With PBE+D3(BJ), we obtain for the (10-10) surface of NiAs-type SnCu [P63/mmc] (7.1 Å film) (remark: doubtful: it includes the strain energy of another functional's geometry) a surface energy of 1.36 J m-2.
With PBE+D3(BJ), we obtain for a (110)-oriented surface of rubidium bromide (RbBr) [Pm-3m] (11.2 Å film) (remark: doubtful: it includes the strain energy of another functional's geometry) a surface energy of 0.28 J m-2.